1. clean Co(0001) surface, dicarbonyl(cyclopentadienyl)cobalt adsorbed on a full inhibitor layer of butanethiol (bound by BuSH → C4H9S* + ½ H2; 6.1 per nm²), less one molecule per cell,, 1.47 nm² of surface per supercell: optB88-vdW//r2SCAN+rVV10 (remark: not checked against measurements) molecular adsorption energy (negative if bound) -0.49 eV
2. clean Cu(111) surface, (cyclopentadienyl)trimethoxohafnium adsorbed on a full inhibitor layer of acetic acid (bound by AcOH → C2H3O2* + ½ H2; 6.7 per nm²), less one molecule per cell,, 1.48 nm² of surface per supercell: r2SCAN+rVV10 (remark: not checked against measurements) molecular adsorption energy (negative if bound) -0.82 eV
3. a-SiO₂ (4.1 OH/nm²), bis(ethylcyclopentadienyl)ruthenium adsorbed on a full inhibitor layer of octylphosphonic acid (bound by OctPO3H2 + OH* → PC8H18O3* + H2O; 4.1 per nm²), less one molecule per cell,, 1.45 nm² of surface per supercell: rev-vdW-DF2//r2SCAN+rVV10 (remark: not checked against measurements; one patch of a glass that a learned potential made; the reference layer relaxed to a lower form; the slab has a lower form) molecular adsorption energy (negative if bound) -0.69 eV
4. pristine TiN(100), (1,3-cyclohexadiene)(p-cymene)ruthenium adsorbed on a full inhibitor layer of aniline (bound by aniline → C6H6N* + ½ H2; 4.5 per nm²), 1.78 nm² of surface per supercell: optB88-vdW//r2SCAN+rVV10 (remark: not checked against measurements) molecular adsorption energy (negative if bound) -0.83 eV
5. clean W(110) surface, tricarbonyl(trimethylenemethane)ruthenium adsorbed on a full inhibitor layer of butanethiol (bound by BuSH → C4H9S* + ½ H2; 6.1 per nm²), less one molecule per cell,, 1.48 nm² of surface per supercell: optB88-vdW//r2SCAN+rVV10 (remark: not checked against measurements; the reference layer relaxed to a lower form) molecular adsorption energy (negative if bound) -0.74 eV
6. Ru(0001) with O adatoms occupying 25% of the hcp hollow sites in a (2×2) array, MoCl5 adsorbed on a full inhibitor layer of (dimethylamino)trimethylsilane (bound by SiMe3(NMe2) → SiC3H9* + C2H6N*; 1.1 per nm²), 1.76 nm² of surface per supercell: rev-vdW-DF2//r2SCAN+rVV10 (remark: not checked against measurements; the inhibitors move aside, over an unknown barrier) molecular adsorption energy (negative if bound) -3.52 eV
7. Si0.5Ge0.5(100)-(2×1), with one H on each dimer atom, tricarbonyl(2,3-dimethylbutadiene)ruthenium adsorbed, 1.22 nm² cell: ωB97M-V//r2SCAN+rVV10 (remark: not checked against measurements; one random arrangement of the alloy) molecular adsorption energy (negative if bound) -0.70 eV
8. amorphous Al2O3 with 7.2 OH per nm², MoOF4 adsorbed on a full inhibitor layer of acetylacetone (enol) (bound by Hacac + OH* → C5H7O2* + H2O; 3.6 per nm²), 1.11 nm² cell: optB88-vdW//r2SCAN+rVV10 (remark: not checked against measurements; one patch of a glass that a learned potential made; the slab has a lower form) molecular adsorption energy (negative if bound) -0.74 eV
9. OH-terminated a-MoO₃ (4.1 OH/nm²) as a model for molybdenum native oxide, MoCl5 adsorbed on a full inhibitor layer of (dimethylamino)trimethylsilane (bound by SiMe3(NMe2) + H* → SiC3H9* + C2H7N; 2.7 per nm²), less one molecule per cell,, 1.46 nm² of surface per supercell: r2SCAN+rVV10 (remark: not checked against measurements; one patch of a glass that a learned potential made) molecular adsorption energy (negative if bound) -1.19 eV
10. a-HfO₂ (6.7 OH/nm²), HfCl4 adsorbed on a full inhibitor layer of pinacolborane (bound by HBpin + H* → BC6H12O2* + H2; 3.3 per nm²), less one molecule per cell,, 1.19 nm² of surface per supercell: rev-vdW-DF2//r2SCAN+rVV10 (remark: not checked against measurements; it binds more strongly between the inhibitors; one patch of a glass that a learned potential made) molecular adsorption energy (negative if bound) -0.53 eV
11. clean Mo(110) surface, triisobutylaluminium adsorbed on a full inhibitor layer of aniline (bound by aniline → C6H6N* + ½ H2; 2.6 per nm²), 1.54 nm² of surface per supercell: optB88-vdW//r2SCAN+rVV10 (remark: not checked against measurements) molecular adsorption energy (negative if bound) -1.32 eV
12. OH-covered wurtzite CoO(0001) (5.7 bridging OH/nm²) as a model for the native oxide on Co, H2O adsorbed on a full inhibitor layer of butylphosphonic acid (bound by BuPO3H2 → PC4H10O3* + H*; 2.8 per nm²), 1.40 nm² of surface per supercell: r2SCAN+rVV10 (remark: this method missed its lab check on layers' densities and losses; includes a rearrangement of the surface) molecular adsorption energy (negative if bound) -0.48 eV
13. Si(100)-(2×1), with one H on each dimer atom, carrying the product of Mo(PhEt)2 → Mo(PhEt)* + PhEt (with further changes of bonds), H2 adsorbed, 1.18 nm² of surface per supercell: ωB97M-V//r2SCAN+rVV10 (remark: not checked against measurements; the precursor's own reaction is doubtful) molecular adsorption energy (negative if bound) -0.12 eV
14. wurtzite-phase ZnO(0001) hydroxylated to a coverage of 5.6 bridge-bonded OH per nm², tetrakis(dimethylamido)hafnium adsorbed on a full inhibitor layer of aniline (bound by aniline + OH* → C6H6N* + H2O; 4.9 per nm²), 1.44 nm² of surface per supercell: HSE06-D3(BJ)//r2SCAN+rVV10 (remark: not checked against measurements; the polar slab has an unscreened field) molecular adsorption energy (negative if bound) -0.71 eV
15. bare TiSi₂(001) in the C54 phase, tetrakis(dimethylamido)hafnium adsorbed on a full inhibitor layer of acetic acid (bound by AcOH → C2H3O2* + H*; 3.2 per nm²), less one molecule per cell,, 1.57 nm² of surface per supercell: r2SCAN+rVV10 (remark: not checked against measurements; the slab has a lower form) molecular adsorption energy (negative if bound) -2.31 eV